{"formula": "CHNH2* ⟶ CNH2* + H* at the Si-terminated (011) facet of IrSi (lattice constants b < a < c)", "xc": "RPBE//rev-vdW-DF2", "remark": "not checked against measurements", "ΔE of reaction with adsorbates at infinite separation [eV]": 0.11}
{"formula": "bare β-Si3N4(0001)", "case": "reaction InMe3 → InMe2* + Me* (dissociative adsorption), calculated in a cell of 1.50 square nanometers", "xc": "r2SCAN+rVV10", "remark": "not checked against measurements; other bonds change too", "final-state energy referenced to the separated reactants [eV]": -6.03}
{"formula": "splitting of surface-bound CNH2 into surface-bound CNH and one hydrogen adatom on the silicon/titanium-terminated (131) face of C54 TiSi2 (a-axis shortest, c-axis longest)", "xc": "rev-vdW-DF2", "remark": "not checked against measurements", "ΔE of reaction with adsorbates at infinite separation [eV]": 0.18}
{"formula": "Ir(CH2CHCH2)(CH2CHCH)* dissociation into Ir(CH2CHCH2)* and CH2CHCH* on Ir(211)", "xc": "RPBE//rev-vdW-DF2", "remark": "this method puts whole depositions too far uphill", "ΔE of reaction with adsorbates at infinite separation [eV]": -0.60}